Computed values

Compound & Symmetry & Case & Functional & Result \\
\hline
orthorhombic Li$_{2}$Ga$_{2}$GeS$_{6}$ & Fdd2, no. 43 & holes & r²SCAN+SOC & Seebeck coefficient at 600 K (doping 1e+18 per cm³) 678 μV/K; Seebeck coefficient at 600 K (doping 1e+19 per cm³) 480 μV/K; Seebeck coefficient at 600 K (doping 1e+20 per cm³) 289 μV/K; Seebeck coefficient at 600 K (doping 1e+21 per cm³) 131 μV/K \\
GeSi7 & P-43m & - & r2SCAN & electronic permittivity 12.0; ionic permittivity 0.00; refractive index 3.47; birefringence 0.000; reflectance below the gap 0.305; electronic polarisability 30.7 Å³ per formula unit \\